According to r²SCAN, the point defect Nb_{Zr} in orthorhombic Cs2ZrSe3 (Cmcm, No. 63) (1/4 substitution) has a net spin moment of the cell of 1 μB and a largest spin moment on one atom of 0.632 μB.
At the HSE level, a (111)-oriented cubic Rb2ReI6 surface (Fm-3m, No. 225) (19.4 Å thick film) (remark: not the ground state) shows a net magnetic moment of 0.33 μB/atom.
According to r²SCAN, rhombohedral Cs4MgP2 (R-3m, No. 166) has an elastic constant C33 of 29.25 GPa, an elastic constant C44 of 3.16 GPa, a Poisson's ratio (Hill average) of 0.328, a longitudinal speed of sound in a polycrystal of 2.492 km/s, a transverse speed of sound in a polycrystal of 1.262 km/s and an elastic Debye temperature of 117.2 K.
According to HSE, tetragonal CaZn3Al (I4mm, No. 107) has a computed band gap of 0.00 eV.
At the BEEF-vdW level, monoclinic Zn3CdHgSeTe4 (Pm, No. 6) (remark: doubtful: it includes the strain energy of another functional's geometry) shows a formation energy of -0.35 eV/atom.
At the PET-OMat-S (machine-learned potential) level, monoclinic Pd3AgTe (P21/m, No. 11) shows a lowest optical phonon at the zone centre (negative if imaginary) of 17.59 cm⁻¹.
At the r²SCAN level, orthorhombic BaAu3Tl3 (Pmmn, No. 59) shows a formation energy of -0.38 eV/atom.
At the r²SCAN level, orthorhombic Ir4Cu3Ni (Fmm2, No. 42) shows a volume of 13.0 Å³/atom.
At the HSE level, a (010)-oriented M-fergusonite TbNbO4 surface (5.5 Å thick film) shows a net magnetic moment of 1.00 μB/atom.
According to r²SCAN+D3(BJ)-ATM, monoclinic Hf3PtS4Te4 (P2/m, No. 10) has a computed band gap of 0.00 eV.
At the PET-MAD-S 1.6 (machine-learned potential) level, the (110) surface of CaLaCuGa (F-43m) (12.8 Å film) shows a surface energy of 0.75 J/m2.
According to r²SCAN, F substituting for O (site 5 of 5) in U3H2O10 (P-1) (1 in 20) has a net spin moment of the cell of 1 μB and a largest spin moment on one atom of 0.754 μB.